compound & case & method & remark & result \\
\hline
low-density amorphous InGaZnO$_{4}$ (4.75 g/cm³) & In atom (with a share of the trapped electrons; neighbours O at 2.16, 2.19 and 2.30 Å; nearest metal In at 2.90 Å; 3.25 Å from the defect) at an O vacancy holding one H (charge -1; as H on metal; the missing O was bonded to 2 In and 1 Ga; nearest metals Ga at 1.8 Å, In at 2.2 Å, Zn at 2.7 Å, Ga at 3.0 Å and In at 3.2 Å) & HSE06 ΔSCF on r2SCAN geometries & not checked against measurements; a learned potential made the glass; it may ionize in a larger cell; metals trap two of the electrons, and in HSE06 such forms are almost never as stable as charge +1; without the cell's charged background, about 0.2 eV higher per unit of positive charge & In 3d core-level binding energy shift relative to the In average in the defect-free film -0.75 eV \\
amorphous mixed oxide of indium, gallium and zinc in the atomic proportions 2:1:2 & In atom (with a share of the trapped electrons; neighbours O at 2.18, 2.21, 2.21, 2.34 and 2.36 Å; nearest metal In at 2.90 Å; 2.64 Å from the defect) at interstitial H (charge -1; as a hydroxyl; nearest metals In at 2.6 Å, In at 2.6 Å, Zn at 2.7 Å, Zn at 2.8 Å and Zn at 3.0 Å) & r2SCAN ΔSCF & not checked against measurements; a learned potential made the glass; it may ionize in a larger cell; metals trap two of the electrons, and in HSE06 such forms are almost never as stable as charge +1; includes a lasting rearrangement of the glass; without the cell's charged background, about 0.2 eV higher per unit of positive charge & In 3d core-level binding energy shift relative to the In average in the defect-free film -0.47 eV \\
amorphous In-Ga-Zn oxide (In:Ga:Zn = 4:1:1) & random atom, defect-free & r2SCAN ΔSCF & not checked against measurements; a learned potential made the glass & site-averaged In 3d CLS (8 sites, site BE minus mean In BE in the defect-free film) -0.01 eV; lowest In 3d core-level shift among 8 sites, relative to the mean In 3d binding energy of the defect-free film -0.49 eV; highest In 3d core-level shift among 8 sites, relative to the mean In 3d binding energy of the defect-free film 0.39 eV; 1σ spread of the In 3d core-level binding-energy shift over 8 sites 0.25 eV; In 3d BE shift vs. the defect-free film's In mean (average of the 3 sites with 5 O as bonded neighbors) 0.06 eV; In 3d BE shift vs. the defect-free film's In mean (average of the 4 sites with 6 O as bonded neighbors) -0.16 eV \\
amorphous mixed oxide of indium, gallium and zinc in the atomic proportions 2:1:1 & In atom (with a share of the trapped electrons; neighbours O at 2.07, 2.16 and 2.28 Å; nearest metal In at 3.08 Å; 2.8 Å from the defect) at an O vacancy holding one H (charge -1; as H on metal; the missing O was bonded to 3 In and 1 Zn; nearest metals Zn at 1.8 Å, In at 2.2 Å, In at 2.7 Å, In at 2.8 Å and In at 3.4 Å) & HSE06 ΔSCF on r2SCAN geometries & not checked against measurements; a learned potential made the glass; it may ionize in a larger cell; metals trap two of the electrons, and in HSE06 such forms are almost never as stable as charge +1; without the cell's charged background, about 0.2 eV higher per unit of positive charge & In 3d core-level binding energy shift relative to the In average in the defect-free film -0.76 eV \\
amorphous mixed oxide of indium, gallium and zinc in the atomic proportions 3:2:1 & In atom (with a share of the trapped electrons; neighbours O at 2.15, 2.22, 2.26, 2.27 and 2.30 Å; nearest metal In at 2.81 Å; 2.7 Å from the defect) at interstitial H (charge -1; as a hydroxyl; nearest metals Zn at 2.3 Å, Ga at 2.5 Å, In at 2.7 Å, In at 2.7 Å and In at 2.7 Å) & r2SCAN ΔSCF & not checked against measurements; a learned potential made the glass; it may ionize in a larger cell; metals trap two of the electrons, and in HSE06 such forms are almost never as stable as charge +1; includes a lasting rearrangement of the glass; without the cell's charged background, about 0.2 eV higher per unit of positive charge & In 3d core-level binding energy shift relative to the In average in the defect-free film -0.51 eV \\
amorphous mixed oxide of indium, gallium and zinc in the atomic proportions 2:2:1 & In atom (with a share of the trapped electrons; neighbours O at 2.22, 2.23 and 2.26 Å; nearest metal Ga at 2.85 Å; 4.18 Å from the defect) at interstitial H (charge -1; as a hydroxyl; nearest metals Ga at 2.5 Å, In at 2.7 Å, Ga at 3.2 Å, In at 3.2 Å and Ga at 3.5 Å) & LAK ΔSCF on r2SCAN geometries & not checked against measurements; a learned potential made the glass; it may ionize in a larger cell; metals trap two of the electrons, and in HSE06 such forms are almost never as stable as charge +1; includes a lasting rearrangement of the glass; without the cell's charged background, about 0.2 eV higher per unit of positive charge & In 3d core-level binding energy shift relative to the In average in the defect-free film -0.59 eV \\
amorphous In$_{2}$O$_{3}$ (a-In$_{2}$O$_{3}$) & random atom, defect-free & LAK ΔSCF on r2SCAN geometries & not checked against measurements; a learned potential made the glass & site-averaged In 3d CLS (8 sites, site BE minus mean In BE in the defect-free film) -0.02 eV; lowest In 3d core-level shift among 8 sites, relative to the mean In 3d binding energy of the defect-free film -0.32 eV; highest In 3d core-level shift among 8 sites, relative to the mean In 3d binding energy of the defect-free film 0.24 eV; 1σ spread of the In 3d core-level binding-energy shift over 8 sites 0.19 eV; site-averaged O 1s CLS (32 sites, site BE minus mean O BE in the defect-free film) 0.02 eV; lowest O 1s core-level shift among 32 sites, relative to the mean O 1s binding energy of the defect-free film -0.56 eV \\
amorphous InZnO_x (In/Zn = 1/1) & In atom (neighbours O at 2.07, 2.09, 2.10 and 2.23 Å; H at 1.95 Å; nearest metal In at 3.11 Å; 1.95 Å from the defect) at interstitial H (charge -1; as H on metal; nearest metals In at 2.0 Å, In at 2.0 Å, Zn at 2.8 Å, In at 2.9 Å and In at 3.8 Å) & HSE06 ΔSCF on r2SCAN geometries & not checked against measurements; a learned potential made the glass; usually not the lowest form at this charge; without the cell's charged background, about 0.2 eV higher per unit of positive charge & In 3d core-level binding energy shift relative to the In average in the defect-free film -0.07 eV \\